crystal & case & theory & remark & result \\
\hline
a free-standing (-101) film of 8 cation layers cut from monoclinic (P21/c) ZrO2 & in-plane lattice relaxed, with areas as cut, bare & r2SCAN+rVV10 & not checked against measurements & γ_surf (mean of both faces) 1.61 J/m²; energy difference E − Em (m: bulk monoclinic P21/c phase) 444.5 meV per cation; absolute vacuum-level difference between the two surfaces 0.01 eV \\
m-HfO₂ (011) slab in vacuum (P21/c, 16 cation layers) & no adsorbates & LDA on r2SCAN+rVV10 geometries & not checked against measurements & γ_surf (mean of both faces) 1.83 J/m²; energy difference E − Em (m: bulk monoclinic P21/c phase) 266.4 meV per cation; absolute vacuum-level difference between the two surfaces 0.01 eV \\
m-Hf₀.₅Zr₀.₅O₂ (001) slab in vacuum (P21/c, 8 cation layers) & Hf/Zr alternating plane by plane, lateral cell relaxed, areas of the unrelaxed cut, unpassivated & PBEsol on r2SCAN+rVV10 geometries & not checked against measurements & γ_surf (mean of both faces) 1.48 J/m²; energy difference E − Em (m: bulk monoclinic P21/c phase) 307.9 meV per cation; energy of the parent bulk crystal relative to the bulk monoclinic (P21/c) phase 0.1 meV per cation; absolute vacuum-level difference between the two surfaces 0.17 eV \\